According to r²SCAN+rVV10, LiHg₂Cd₈MoS₁₂ (P1) has a mean atomic volume of 24.4 Å³/atom.